Computed values

Calculations on orthorhombic MnFeP2 (Pmn2_1) with PBEsol yield a lattice parameter a of 2.947 Å, a cell parameter along the b axis of 5.179 Å, a c of 5.774 Å, a theoretical density of 6.509 g cm⁻³ and a mean nearest-neighbour distance of 2.220 Å.
With PBEsol, we obtain for L12 MnNi3 (under biaxial strain of -0.5% in the (111) plane) a lattice parameter a of 3.496 Å, a theoretical density of 8.979 g cm⁻³, a mean nearest-neighbour distance of 2.466 Å, a distance from nickel to the closest atom in its first coordination shell of 2.466 Å, a first-shell Ni bond distance (max.) of 2.478 Å and an ε⊥ (normal to the (111) plane) of 0.258 %. In the lab, unstrained MnNi3 (cP4, Pm-3m) shows a = 3.58 Å.
Calculations on SrSnTi2O6 (P4/mmm) (at 4 GPa) with PBEsol yield a lattice parameter a of 3.865 Å, a c of 7.738 Å, a theoretical density of 5.717 g cm⁻³, a mean nearest-neighbour distance of 2.091 Å and a Ti-site bond length averaged over the 6 nearest neighbours of 1.933 Å.
Calculations on AgBiO2 (C2/m) with PBEsol yield a lattice parameter a of 12.39 Å, a cell parameter along the b axis of 3.540 Å, a c of 6.614 Å, a theoretical density of 8.068 g cm⁻³, a mean nearest-neighbour distance of 2.066 Å and an angle β between the conventional lattice vectors a and c of 98.27 deg.